Simulation summary

- MgS5Zn4 (No. 119): PBE mean electron mass 0.19 m_e
- CaSiSr (No. 62), under biaxial strain of +2% in the (001) plane, other dimensions fixed: r2SCAN mean electron mass 0.29 m_e
- MoS8W3 (No. 44), biaxially strained by -2% in the (010) plane: PBE+D3(BJ) (remark: doubtful) mean electron mass 0.47 m_e
- Al2GaInSb4 (No. 115): PBE (remark: doubtful: the gap is so narrow that the bands may be inverted) mean electron mass 0.02 m_e
- tungsten trioxide (No. 63), uniaxial [001] strain of +3.6%: TPSS mean electron mass 0.31 m_e; vs lab value: unstrained WO3 (P21/c): electron mass 0.9 m_e (298 K, approximate value)
- Cl6CsPb2Rb (No. 123): PBE mean electron mass 0.25 m_e
- Cd3Be3S5Se (P3m1), +2% uniaxial strain along [0001]: r2SCAN mean electron mass 0.27 m_e
- Sn3SiC4 (P-43m): r2SCAN mean electron mass 0.60 m_e
- Si2C3 (I-4m2), +2.4% uniaxial strain along [001], other dimensions held: LDA mean electron mass 0.37 m_e
- BLiO4Pb (No. 82): r2SCAN mean electron mass 0.63 m_e
- PbS4Si (No. 82): GLLB-SC mean electron mass 0.70 m_e
- In3O6Sc (No. 146): PBEsol mean electron mass 0.27 m_e